Computed values

| Compound | Space group | System | Functional | Seebeck coefficient S at T = 900 K and doping concentration 1e+18 cm⁻³ [μV K⁻¹] | Seebeck coefficient S at T = 900 K and doping concentration 1e+19 cm⁻³ [μV K⁻¹] | Seebeck coefficient S at T = 900 K and doping concentration 1e+20 cm⁻³ [μV K⁻¹] | Seebeck coefficient S at T = 900 K and doping concentration 1e+21 cm⁻³ [μV K⁻¹] |
|---|---|---|---|---|---|---|---|
| HfCa$_{2}$O$_{4}$ | Pbam, no. 55 | holes in the valence band | HSE06 + SOC | 805 | 607 | 409 | 216 |